At the PBEsol on rescaled r2SCAN geometries level, cleavage fracture on a (0001) plane decorated with Ta_Ru substitutional defects in hexagonal ruthenium (Ru) (P6_3/mmc) (tantalum sheet concentration 5.26/nm², equivalent to 1 in every 3 primitive planar cells, neutral supercell, split at an interlayer distance of 2.13 Å) (remark: the same calculation in r2SCAN missed its lab check) shows a change in the relaxed work of separation per Ta atom (its segregation energy from the crystal to the new surface, negative if it embrittles) of -0.36 eV and a relative change in the relaxed work of separation (from the pure crystal's) of -5.0 %.